Calculated properties

Calculations on orthorhombic Zr<sub>3</sub>N<sub>2</sub> (Immm) with LDA yield a density of states within about 0.4 eV of the Fermi energy of 0.435 states/eV per atom.

Calculations on SnGe5C2 (Pmm2) with PET-OMat-S (machine-learned potential) yield a Γ-point frequency of the computational cell's topmost phonon branch of 880.0 cm-1.